Simulation summary

## 6-cation-layer unsupported (001) slab of anatase TiO₂ (space group I41/amd), equilibrium in-plane lattice, per-area values based on the as-cut area, adsorbate-free
one-shot HSE06 on r2SCAN+rVV10 orbitals and geometries results
remark: not checked against measurements; these methods wrongly put other TiO2 phases below rutile
total energy referenced to the bulk rutile structure (space group P42/mnm): 163.7 meV per cation
ΔE_bulk of the parent crystal vs. rutile (P42/mnm): -90.5 meV per cation